r2SCAN run on H interstitial defect in amorphous Ga₂O₃, q = +1, H attached to an O that binds Ga at 1.87 Å and 1.98 Å, with the second-nearest O 2.06 Å from H (remark: a learned potential made the glass; this method's wavenumbers just missed their lab check) finished: harmonic O-H stretching frequency = 3712 cm-1, interatomic distance of the O–H bond = 0.967 Å, QTAIM charge of H = 0.60 e
r2SCAN run on Zr monovacancy on the mixed Al–Zr termination of L1_2-type Al₃Zr(100), most stable bulk-truncated termination (remark: not checked against measurements; may include the magnetism of the slab's underside; uses lower magnetic states in which it wasn't relaxed) finished: magnitude of the imaginary frequency at the transition state = 2.0 THz
LDA run on Gd- and F-doped o-ZrO₂ (Pca2₁), Gd on 3.12% of cation sites and F on 1.56% of anion sites, zero stress, single Zr₃₁GdO₆₃F SQS, lowest-energy unconstrained switching path found, 32 f.u. reversed (remark: not checked against measurements; its saddle is one of uniform reversal) finished: polarisation switching barrier = 34.6 meV per formula unit
PBEsol on r2SCAN+rVV10 geometries run on rutile TiO2, (001) film at +3% biaxial strain, space group I-4, the ideal rutile cell's axes a ≤ b (remark: not checked against measurements) finished: mean Born dynamical charge of titanium in the a direction = 5.54 e, mean Born effective charge Z*bb of Ti = 5.54 e, site-averaged BEC of Ti along c = 7.50 e, mean Born dynamical charge of oxygen in the a direction = -2.77 e, mean Born effective charge Z*bb of O = -2.77 e, site-averaged BEC of O along c = -3.75 e
transition-state theory on rev-vdW-DF2//r2SCAN+rVV10 (no better than guessing on published processes) run on pristine Co(0001) compared to a-SiO₂ with a surface OH density of 4.1 per nm², initial uptake of bis(cyclopentadienyl)cobalt after the inhibitor acetylacetone (enol) (100 Pa; a full layer wherever it stays), precursor pressure of 10 Pa (remark: this method missed its lab check on sticking probabilities; first steps on ideal surfaces, not a film's selectivity; one patch of a glass that a learned potential made; the slab has a lower form; this approach missed its lab check on selectivity; uptake on Co(0001) may be too high) finished: orders of magnitude by which uptake on Co(0001) is faster than on SiO₂ at 150 °C = -16.0, orders of magnitude by which uptake on Co(0001) is faster than on SiO₂ at 250 °C = -14.2, orders of magnitude by which uptake on Co(0001) is faster than on SiO₂ at 350 °C = -12.9
B3LYP-D4/C-PCM with no outer waters run on aqueous [Al(NO2)(H2O)5]²⁺, octahedral, singlet, ligand bound by 1 O; ligand, in any protonation state: nitrite finished: length of the aluminum–oxygen bond to the ligand = 1.876 Å, min. Al–water bond length = 1.900 Å, maximum Al–O(water) bond length = 1.927 Å
ωB97M-V//ωB97X-D3(BJ) run on gaseous Ru(OMe)2, name: dimethoxoruthenium finished: multiplicity of the electronic ground state = 5
optB88-vdW//r2SCAN+rVV10 run on clean TiN(100), bis(ethylbenzene)molybdenum adsorbed on a full inhibitor layer of ethanol (bound by EtOH → C2H5O* + ½ H2; 6.7 per nm²), cell footprint 1.78 nm² (remark: not checked against measurements; its electronic state is in doubt) finished: non-dissociative adsorption energy (negative if bound) = -0.89 eV